Computed values

* NiCu₂YSr₂O₇ (Ima2): r²SCAN+U electron effective mass for density of states calculations 1.9 m_e, effective density of states in the conduction band at 300 K 6.3e+19 cm^-3, energy offset of the next same-spin conduction band 0.00 eV, hole effective mass 0.66 m_e, m*_DOS,h 2.1 m_e, N_V (300 K) 7.8e+19 cm^-3
* Sn₇Au₅ (C2/m): r²SCAN intraband plasma frequency 5.38 eV, square root of the mean-square Fermi velocity 8.45 ×10⁵ m/s, product of resistivity and mean free path 15.5 ×10⁻¹⁶ Ω m², ω_p,min 4.38 eV, largest intraband plasma frequency 6.45 eV, best-axis ρλ 11.7 ×10⁻¹⁶ Ω m²
* BiCuBa (P6₃/mmc): r²SCAN+rVV10 density of states at the Fermi level with spin-orbit coupling 0.08 per eV per atom
* CuRh₉Nb₂ (P4/mmm): r²SCAN V/N 14.1 A^3/atom